DFT results

Formula; Symmetry; System; Functional; Remark; Result
scheelite-type ScVO4; #88; chromium substitutional on vanadium (Cr_V), 1/4 substitution; HSE06 hybrid DFT; -; "calculated energy of the lowest unoccupied state relative to the highest occupied state 2.473 eV; M_tot per cell 1 μB; largest atomic spin magnetic moment 1.017 μB"
Ga2Al5PAs6; #8; neutral missing aluminum atom (VAl) (site 4 of 5), cell size N_atoms = 28; DD-r2SCANH; doubtful; "M_tot per cell 0.500 μB; largest atomic spin magnetic moment 0.104 μB"